Relaxed structures from a DFT study of Gd on Sb's site in BiSbTe3 (P2/m)

They can include metastable forms and reference structures, such as a clean host or a free molecule. Learned potentials proposed many of the starting structures, and made any amorphous part.

A periodic cell (Bi10GdSb9Te30), relaxed in r2SCAN+rVV10 with forces of up to 0.13 eV/Å left:
50
Lattice="-7.5259 8.6777 0.0044 5.0161 4.3389 10.3884 2.5098 8.6777 -10.3928" pbc="T T T"
Te -5.01 17.348 -10.376
Sb 1.281 10.86 -8.4
Bi -2.534 13.02 -8.406
Te 0.092 8.674 -6.68
Te 0.078 13.008 -6.731
Te 3.729 10.855 -6.633
Te -3.778 15.176 -6.627
Te -1.209 6.507 -3.784
Te -1.185 15.173 -3.761
Te 2.413 8.637 -3.727
Te -1.235 10.833 -3.739
Te -5.105 13.005 -3.688
Te 2.453 13.074 -3.667
Bi -2.508 8.667 -2.059
Bi 5.026 13.015 -2.062
Bi -2.522 17.321 -2.073
Sb 1.259 6.507 -2.039
Sb -6.288 10.829 -1.996
Bi -2.499 12.992 -2.049
Sb 1.276 15.18 -2.002
Gd 1.259 10.839 -1.911
Te -0.005 4.332 -0.006
Te -3.762 6.507 -0.002
Te 3.741 6.511 -0.018
Te -0.003 8.691 -0.026
Te -3.748 10.841 -0.005
Te 3.772 10.86 -0.026
Te 0.037 13 -0.017
Te 3.774 15.181 -0.009
Te -0.008 17.352 0
Bi 2.503 4.353 2.016
Sb -1.255 6.483 2.01
Bi -5.02 8.694 2.026
Bi 2.512 8.679 2.035
Sb -1.232 10.847 1.995
Sb 6.339 10.866 2.037
Bi 2.507 13.03 2.046
Sb -1.261 15.219 2.009
Te 1.241 6.52 3.74
Te -2.404 8.663 3.68
Te 5.1 8.661 3.702
Te -2.416 12.987 3.679
Te 1.178 15.191 3.72
Te 1.224 10.843 3.76
Te 3.819 6.517 6.618
Te -3.732 10.838 6.622
Te -0.089 8.709 6.709
Te -0.11 13.019 6.703
Bi 2.526 8.669 8.348
Sb -1.284 10.836 8.402

A periodic cell (Bi10GdSb9Te30, charge +2), relaxed in r2SCAN+rVV10:
50
Lattice="-7.5259 8.6777 0.0044 5.0161 4.3389 10.3884 2.5098 8.6777 -10.3928" pbc="T T T"
Bi -2.483 13.011 -8.382
Sb 1.253 10.817 -8.336
Te 0.092 8.715 -6.637
Te 0.08 12.942 -6.63
Te -3.769 15.239 -6.602
Te -1.212 6.49 -3.791
Te 2.58 9.475 -3.829
Te 2.549 12.321 -3.794
Te -1.245 10.861 -3.666
Te -5.142 12.961 -3.702
Te -1.235 15.23 -3.748
Bi -2.498 8.647 -2.066
Sb -6.281 10.742 -2.053
Bi 5.097 12.92 -2.081
Bi -2.563 13.053 -2.053
Bi -2.486 17.449 -2.083
Sb 1.143 6.291 -1.949
Sb 1.161 15.376 -1.875
Gd 1.041 10.851 -1.541
Te 0.031 4.359 -0.14
Te 3.748 6.607 -0.055
Te -3.758 10.837 -0.052
Te 0.044 17.334 -0.09
Te -3.715 6.417 -0.026
Te 3.76 15.182 -0.04
Te -0.002 21.637 -0.015
Te -0.061 8.57 0.059
Te 3.759 10.864 0.062
Te -0.057 13.128 0.084
Bi 2.554 4.408 1.881
Bi -4.969 8.633 1.887
Sb -1.275 10.838 2.047
Bi 2.424 13.043 2.036
Sb -1.252 6.456 2.103
Bi 2.496 8.68 2.082
Sb -1.311 15.261 2.113
Sb 6.315 10.928 2.172
Te 1.333 2.167 3.504
Te -2.43 8.63 3.696
Te -2.469 13.011 3.683
Te 1.223 6.437 3.778
Te 5.052 8.712 3.786
Te 1.198 10.867 3.779
Te 1.159 15.217 3.752
Te 3.778 6.444 6.567
Te -3.573 10.861 6.618
Te -0.058 13.012 6.633
Te -0.117 8.68 6.663
Bi 2.462 8.601 8.266
Sb -1.166 10.89 8.383

A periodic cell (Bi20GdSb19Te60), relaxed in r2SCAN+rVV10:
100
Lattice="10.0357 4.3389 -10.3972 -2.5098 13.0166 10.3928 12.5419 4.3389 10.384" pbc="T T T"
Te 7.596 4.343 -6.711
Te 11.224 6.515 -6.644
Te 6.294 6.505 -3.785
Te 13.869 6.503 -3.787
Te 9.99 4.285 -3.702
Te 9.991 8.726 -3.706
Bi 5.026 4.356 -2.066
Bi 12.555 8.693 -2.072
Sb 16.294 6.505 -2.012
Sb 8.791 10.855 -2.041
Gd 8.77 6.51 -1.911
Te 3.764 2.169 -0.005
Te 7.537 4.353 -0.031
Te 3.767 6.51 -0.016
Te 11.274 6.503 -0.039
Te 7.531 8.661 -0.034
Te 15.057 8.675 -0.02
Te 11.284 10.839 -0.04
Te 7.522 13.027 -0.011
Bi 2.492 4.343 2.016
Bi 10.03 4.332 2.026
Sb 6.281 6.51 1.999
Sb 13.859 6.513 2.022
Bi 2.497 8.68 2.005
Bi 10.031 8.682 2.015
Bi 17.557 8.687 1.998
Sb 21.334 10.849 1.989
Sb 6.269 10.888 2.022
Sb 13.817 10.854 1.964
Bi 10.032 13.018 1.994
Bi 17.553 13.015 2.019
Sb 6.3 15.193 1.97
Sb 13.821 15.175 1.963
Bi 10.015 17.358 2.011
Te 5.083 4.35 3.683
Te 1.198 6.535 3.73
Te 8.717 6.513 3.744
Te 16.252 6.51 3.742
Te 5.086 8.677 3.679
Te 12.607 8.687 3.673
Te 8.727 10.848 3.736
Te 16.212 10.85 3.719
Te 5.081 13.023 3.681
Te 12.611 13.016 3.663
Te 20.138 13.022 3.683
Te 8.729 15.167 3.718
Te 16.236 15.19 3.737
Te 12.609 17.348 3.683
Te 3.851 6.514 6.626
Te 11.36 6.505 6.621
Te 3.834 10.849 6.625
Te 11.359 10.843 6.62
Te 3.835 15.187 6.614
Te 11.374 15.17 6.621
Te 18.882 15.185 6.593
Te 7.462 4.336 6.686
Te -0.066 8.7 6.691
Te 7.462 8.673 6.686
Te 14.973 8.663 6.687
Te 7.46 12.99 6.688
Te 14.973 13.019 6.682
Te 14.988 17.352 6.681
Bi 10.045 4.339 8.344
Bi 10.049 8.681 8.342
Bi 10.049 13.013 8.347
Bi 17.572 13.006 8.302
Bi 10.045 17.341 8.315
Bi 17.58 17.351 8.338
Sb 6.269 6.504 8.385
Sb 13.787 6.509 8.383
Bi 2.523 8.685 8.351
Sb 6.26 10.845 8.385
Sb 13.785 10.846 8.382
Sb -1.266 10.854 8.392
Bi 2.528 13.028 8.353
Sb 6.279 15.181 8.354
Sb 13.795 15.189 8.384
Te 12.539 4.343 10.387
Te 8.788 6.513 10.384
Te 5.018 8.675 10.382
Te 12.543 8.68 10.378
Te 8.781 10.846 10.38
Te 1.259 10.851 10.376
Te 5.014 13.007 10.388
Te 12.543 13.018 10.375
Te 8.783 15.186 10.376
Te 16.315 15.195 10.37
Te 12.546 17.358 10.377
Te 16.308 19.527 10.367
Sb 11.305 10.848 12.376
Bi 7.515 13.011 12.404
Sb 3.753 15.143 12.417
Sb 11.302 15.185 12.366
Bi 15.037 17.342 12.374
Te 10.104 13.025 14.065
Te 6.211 15.189 14.139
Te 13.732 15.193 14.122
Te 10.1 17.355 14.073
Te 8.851 15.188 17.012
Te 12.478 17.357 17.079

A periodic cell (Bi10GdSb9Te30), relaxed in HSE06:
50
Lattice="-7.5259 8.6777 0.0044 5.0161 4.3389 10.3884 2.5098 8.6777 -10.3928" pbc="T T T"
Te -5.009 17.351 -10.365
Sb 1.286 10.871 -8.416
Bi -2.534 13.021 -8.428
Te 0.087 13.013 -6.752
Te 0.095 8.683 -6.709
Te 3.714 10.861 -6.67
Te -3.79 15.178 -6.667
Te -1.196 6.506 -3.748
Te 2.443 8.592 -3.702
Te -1.267 10.834 -3.729
Te -5.115 12.994 -3.658
Te 2.465 13.106 -3.655
Te -1.169 15.165 -3.728
Bi -2.508 8.668 -2.055
Bi 5.029 13.015 -2.05
Bi -2.513 17.307 -2.06
Sb 1.263 6.495 -2.034
Sb -6.285 10.821 -1.986
Bi -2.504 12.987 -2.041
Sb 1.279 15.18 -1.998
Gd 1.258 10.838 -1.892
Te -0.008 4.326 0.005
Te -3.764 6.503 0.005
Te 3.738 6.511 -0.013
Te -0.001 8.693 -0.032
Te -3.749 10.838 -0.002
Te 3.769 10.857 -0.033
Te 0.03 12.995 -0.027
Te 3.773 15.183 -0.006
Te -0.006 17.358 0.013
Bi 2.503 4.355 2.001
Sb -1.261 6.482 2.015
Bi -5.022 8.701 2.009
Bi 2.504 8.68 2.018
Sb -1.237 10.853 1.991
Sb 6.347 10.884 2.035
Bi 2.507 13.03 2.031
Sb -1.257 15.232 2.014
Te 1.228 6.523 3.705
Te -2.407 8.669 3.655
Te 5.103 8.663 3.669
Te 1.205 10.848 3.722
Te -2.417 12.995 3.653
Te 1.17 15.189 3.69
Te 3.839 6.513 6.658
Te -0.09 8.711 6.737
Te -3.719 10.833 6.661
Te -0.119 13.008 6.732
Bi 2.533 8.668 8.362
Sb -1.283 10.827 8.412

A periodic cell (Bi10GdSb9Te30, charge +2), relaxed in HSE06 with forces of up to 0.12 eV/Å left:
50
Lattice="-7.5259 8.6777 0.0044 5.0161 4.3389 10.3884 2.5098 8.6777 -10.3928" pbc="T T T"
Bi -2.47 13.005 -8.393
Sb 1.253 10.818 -8.333
Te 0.101 8.723 -6.678
Te 0.083 12.932 -6.651
Te -3.764 15.229 -6.653
Te -1.219 6.469 -3.763
Te 2.608 9.491 -3.83
Te 2.587 12.274 -3.803
Te -5.154 12.946 -3.685
Te -1.244 15.246 -3.702
Te -1.244 10.858 -3.642
Bi -2.495 8.645 -2.067
Bi 5.106 12.909 -2.072
Bi -2.572 13.045 -2.054
Bi -2.486 17.46 -2.072
Sb -6.281 10.737 -2.049
Sb 1.131 6.267 -1.947
Sb 1.154 15.404 -1.866
Gd 1.057 10.845 -1.543
Te 0.037 4.373 -0.145
Te 0.05 17.32 -0.09
Te -3.718 6.42 -0.017
Te 3.748 6.606 -0.046
Te -3.758 10.834 -0.047
Te 3.749 15.186 -0.035
Te -0.002 21.641 -0.014
Te -0.071 8.565 0.065
Te 3.752 10.864 0.062
Te -0.057 13.126 0.084
Bi 2.557 4.409 1.877
Bi -4.974 8.643 1.879
Sb -1.273 10.844 2.049
Bi 2.407 13.045 2.017
Sb -1.256 6.466 2.119
Bi 2.499 8.687 2.065
Sb -1.315 15.262 2.124
Sb 6.321 10.934 2.176
Te 1.317 2.173 3.468
Te 1.228 6.452 3.732
Te -2.434 8.637 3.68
Te 1.195 10.872 3.749
Te -2.466 13.014 3.67
Te 1.154 15.21 3.723
Te 5.056 8.719 3.779
Te 3.784 6.439 6.606
Te -0.128 8.703 6.688
Te -3.566 10.86 6.653
Te -0.066 13.007 6.657
Bi 2.45 8.596 8.28
Sb -1.165 10.896 8.392

A periodic cell (Bi10GdSb9Te30), relaxed in DD-RSH-CAM:
50
Lattice="-7.5259 8.6777 0.0044 5.0161 4.3389 10.3884 2.5098 8.6777 -10.3928" pbc="T T T"
Te -5.009 17.35 -10.369
Sb 1.285 10.868 -8.409
Bi -2.531 13.021 -8.413
Te 0.099 8.682 -6.684
Te 0.086 13.008 -6.73
Te 3.717 10.86 -6.639
Te -3.784 15.177 -6.636
Te -1.201 6.506 -3.778
Te -1.258 10.833 -3.753
Te -1.174 15.169 -3.757
Te 2.432 8.602 -3.729
Te -5.115 12.996 -3.681
Te 2.459 13.101 -3.676
Bi -2.509 8.667 -2.065
Bi -2.503 12.989 -2.053
Bi 5.028 13.015 -2.063
Bi -2.517 17.312 -2.072
Sb 1.26 6.499 -2.039
Sb -6.287 10.824 -1.991
Sb 1.275 15.181 -2.001
Gd 1.257 10.838 -1.903
Te -0.006 4.329 0.001
Te -3.764 6.506 0.002
Te 3.738 6.51 -0.016
Te -0.005 8.687 -0.026
Te -3.748 10.838 -0.004
Te 3.776 10.859 -0.028
Te 0.03 13.001 -0.02
Te 3.773 15.182 -0.008
Te -0.008 17.355 0.008
Bi 2.504 4.354 2.014
Sb -1.257 6.481 2.017
Bi -5.02 8.699 2.023
Bi 2.508 8.681 2.032
Sb -1.234 10.85 1.994
Sb 6.347 10.878 2.041
Bi 2.508 13.03 2.044
Sb -1.257 15.228 2.016
Te 1.234 6.523 3.734
Te -2.403 8.667 3.677
Te 5.104 8.664 3.695
Te -2.415 12.991 3.676
Te 1.17 15.191 3.715
Te 1.21 10.846 3.752
Te 3.835 6.513 6.627
Te -3.724 10.835 6.63
Te -0.093 8.711 6.715
Te -0.12 13.012 6.71
Bi 2.529 8.668 8.349
Sb -1.285 10.83 8.407

A periodic cell (Bi10GdSb9Te30, charge +2), relaxed in DD-RSH-CAM:
50
Lattice="-7.5259 8.6777 0.0044 5.0161 4.3389 10.3884 2.5098 8.6777 -10.3928" pbc="T T T"
Bi -2.476 13.006 -8.38
Sb 1.253 10.819 -8.331
Te 0.095 8.723 -6.649
Te 0.081 12.93 -6.627
Te -3.758 15.235 -6.622
Te -1.214 6.479 -3.793
Te 2.594 9.488 -3.845
Te 2.566 12.291 -3.823
Te -1.238 10.858 -3.667
Te -5.154 12.956 -3.709
Te -1.238 15.239 -3.733
Bi -2.499 8.643 -2.078
Sb -6.283 10.744 -2.054
Bi 5.096 12.912 -2.086
Bi -2.568 13.047 -2.063
Bi -2.486 17.454 -2.085
Sb 1.139 6.284 -1.952
Sb 1.162 15.387 -1.875
Gd 1.048 10.848 -1.547
Te 0.033 4.365 -0.143
Te 3.75 6.607 -0.051
Te -3.757 10.836 -0.051
Te 0.046 17.327 -0.091
Te -3.715 6.417 -0.022
Te 3.755 15.186 -0.036
Te -0.005 21.639 -0.015
Te -0.075 8.558 0.068
Te 3.76 10.862 0.063
Te -0.06 13.135 0.091
Bi 2.557 4.407 1.883
Bi -4.97 8.64 1.887
Bi 2.418 13.043 2.033
Sb -1.256 6.456 2.122
Bi 2.5 8.688 2.081
Sb -1.271 10.841 2.054
Sb -1.313 15.267 2.124
Sb 6.317 10.93 2.184
Te 1.325 2.169 3.496
Te -2.431 8.632 3.7
Te -2.464 13.013 3.688
Te 1.154 15.211 3.748
Te 1.232 6.447 3.761
Te 5.053 8.716 3.809
Te 1.203 10.87 3.78
Te 3.776 6.441 6.575
Te -3.57 10.86 6.626
Te -0.068 13.01 6.635
Te -0.129 8.695 6.665
Bi 2.456 8.6 8.266
Sb -1.168 10.891 8.387
